Simulation summary

NiH (Fm-3m) by the RPA on formation and cohesion (on PBEsol's orbitals) => RPA formation energy 0.07 eV/atom; vs experiment: formation enthalpy -4.4 kJ/mol, or -0.0228 eV/atom
rhombohedral AgIn2I3 (R-3, no. 148) by r²SCAN+rVV10 => magnetic moment per atom 0.00 μB/atom
monoclinic BaSi7N10 (Pc, no. 7) by r2SCAN => ε_∞ (r2SCAN) 4.08
GaAs, doped with 10^18.03 cm⁻³ Be, grown at 600 °C with anion share 0.5 by r²SCAN => decimal logarithm of the hole number density per cubic centimetre 17.99, supersaturation of the dopant -0.883 eV
InOBr (Pmmn), (001) surface by r²SCAN+rVV10 => E_vac − E_CBM with the slab's XC functional 4.89 eV, E_vac − E_VBM (slab's XC functional) 7.52 eV
tetragonal RbInCl2F2 (001) surface (P4/mmm, no. 123) by HSE06, with the vacuum from r²SCAN+rVV10 => IP (HSE06) 8.13 eV, HSE06 electron affinity 3.24 eV
SiO2: α-quartz with 1 N and 3 H added, in charge state +1, structure 71cc8b by r2SCAN => relative energy (starting structure = 0) -1.05 eV
orthorhombic LaOs2B2 (Fddd, no. 70) by r2SCAN => heat of formation -0.52 eV/atom
tetragonal Ac2OsSiAs (P4/nmm, no. 129) by r2SCAN => crystal density 9.02 g/cm³, energy above the convex hull of competing phases 32 meV atom⁻¹, cohesion energy 5.59 eV/atom, DOS at E_F 0.41 per eV per atom
cubic MgRh2Sn (Fm-3m, no. 225) by r2SCAN => heat of formation -0.67 eV/atom
cubic BaPd (Pm-3m, no. 221) by PBE => heat of formation -0.49 eV/atom
rhombohedral Pb3(AsO4)Br3 (R3m, no. 160) by HSE06+D3 => heat of formation -1.17 eV/atom